Calculated properties

crystal  case  method  remark  activation barrier (from the adsorbed state) [eV]  transition-state energy (relative to the separated reactants) [eV]  reverse barrier (from the adsorbed products) [eV]
Cl-terminated Si(001)-(2×1)  reaction H2(g) + Cl* → H* + HCl(g) (exchange with a surface group; the two bonds swap partners) at a surface Ge atom next to Ge, surface supercell of 2.36 nm²  ωB97M-V//r2SCAN+rVV10  not checked against measurements  1.86  1.82  1.55